otherwise H-covered Al₀.₅Ga₀.₅N(0001) surface, reaction CH3* + H* → CH4(g) (recombinative desorption) at two neighbouring top atoms (Ga-CH3 and Ga-H), H on three of every four top atoms, 1.02 nm² cell | r²SCAN+rVV10 (remark: one random arrangement of the alloy; charges from the smooth valence density) | Bader charge of the reacting H atom at the transition state: 0.08 e | Bader charge of the reacting C atom at the transition state: -0.46 e
θ-phase TaN(0001) with one monolayer of NH occupying the lattice sites of the next N layer, reaction N-H* + InMe3 → N-InMe2* + CH4 (first ligand exchange), 0.89 nm² supercell | r²SCAN+rVV10 (remark: a structure isn't fully relaxed; its electronic state is in doubt) | Bader charge of the reacting H atom at the transition state: 0.38 e | Bader charge of the reacting In atom at the transition state: 1.44 e | Bader charge of the reacting C atom at the transition state: -0.38 e
non-crystalline InGaZnO₄ bearing 6.9 surface OH groups per nm², reaction O-H* + In(NMe2)3 → O-In(NMe2)2* + HNMe2 (first ligand exchange), cell area 1.16 nm² | r²SCAN+rVV10 (remark: one patch of a glass that a learned potential made; charges from the smooth valence density) | Bader charge of the reacting H atom at the transition state: 0.60 e | Bader charge of the reacting In atom at the transition state: 1.67 e | Bader charge of the reacting N atom at the transition state: -1.20 e